First-principles data

r2SCAN predicts that Na<sub>4</sub>PdF<sub>2</sub> (I4/mmm) has a D<sub>calc</sub> of 3.44 g/cm3, a decomposition energy ΔE<sub>d</sub> (compound minus competing phases) of 91 meV per atom, a crystal binding energy relative to isolated atoms of 3.09 eV atom⁻¹ and a density of states at the Fermi level of 0.13 per eV per atom.
r2SCAN+rVV10 gives PbSnSe<sub>2</sub> (Pmn2<sub>1</sub>) a D<sub>calc</sub> of 7.18 g/cm3, a decomposition energy ΔE<sub>d</sub> (compound minus competing phases) of 20 meV per atom and a crystal binding energy relative to isolated atoms of 3.55 eV atom⁻¹.
r2SCAN gives Cs<sub>2</sub>AgScF<sub>6</sub> (Fm-3m) a D<sub>calc</sub> of 4.90 g/cm3, a decomposition energy ΔE<sub>d</sub> (compound minus competing phases) of -21 meV per atom and a crystal binding energy relative to isolated atoms of 4.57 eV atom⁻¹.
r2SCAN+rVV10 gives Pd<sub>3</sub>Hg<sub>2</sub> (I4/mmm) a D<sub>calc</sub> of 14.35 g/cm3, a decomposition energy ΔE<sub>d</sub> (compound minus competing phases) of 23 meV per atom, a crystal binding energy relative to isolated atoms of 3.18 eV atom⁻¹ and a density of states at the Fermi level of 0.27 per eV per atom.
r2SCAN+U predicts that ZnNi<sub>2</sub>MnO<sub>6</sub> (R3) has a D<sub>calc</sub> of 5.87 g/cm3 and a decomposition energy ΔE<sub>d</sub> (compound minus competing phases) of 65 meV per atom.
r2SCAN gives Ni<sub>2</sub>SbTe (P-6m2) a D<sub>calc</sub> of 8.60 g/cm3, a decomposition energy ΔE<sub>d</sub> (compound minus competing phases) of 36 meV per atom, a crystal binding energy relative to isolated atoms of 3.73 eV atom⁻¹ and a density of states at the Fermi level of 0.59 per eV per atom.
PBE predicts that BaIn (Pm-3m) has a D<sub>calc</sub> of 5.35 g/cm3, a decomposition energy ΔE<sub>d</sub> (compound minus competing phases) of 35 meV per atom, a crystal binding energy relative to isolated atoms of 2.51 eV atom⁻¹ and a density of states at the Fermi level of 0.83 per eV per atom.
r2SCAN+rVV10 gives Rb<sub>2</sub>Zn<sub>10</sub>P<sub>3</sub>I<sub>13</sub> (Cm) a D<sub>calc</sub> of 4.64 g/cm3, a decomposition energy ΔE<sub>d</sub> (compound minus competing phases) of 10 meV per atom and a crystal binding energy relative to isolated atoms of 2.43 eV atom⁻¹.
r2SCAN gives CaPt<sub>2</sub>B (P6<sub>2</sub>22) a D<sub>calc</sub> of 11.26 g/cm3, a decomposition energy ΔE<sub>d</sub> (compound minus competing phases) of -9 meV per atom, a crystal binding energy relative to isolated atoms of 5.78 eV atom⁻¹ and a density of states at the Fermi level of 0.41 per eV per atom.
r2SCAN gives Tl<sub>2</sub>ZnF<sub>4</sub> (I4/mmm) a D<sub>calc</sub> of 7.79 g/cm3, a decomposition energy ΔE<sub>d</sub> (compound minus competing phases) of -2 meV per atom and a crystal binding energy relative to isolated atoms of 3.53 eV atom⁻¹.
r2SCAN gives Na<sub>2</sub>CdSn (P6<sub>3</sub>/mmc) a D<sub>calc</sub> of 4.23 g/cm3, a decomposition energy ΔE<sub>d</sub> (compound minus competing phases) of -58 meV per atom, a crystal binding energy relative to isolated atoms of 1.90 eV atom⁻¹ and a density of states at the Fermi level of 0.06 per eV per atom.
r2SCAN predicts that Sm<sub>3</sub>Ga<sub>5</sub>TiO<sub>14</sub> (P3) has a D<sub>calc</sub> of 6.25 g/cm3 and a decomposition energy ΔE<sub>d</sub> (compound minus competing phases) of 36 meV per atom.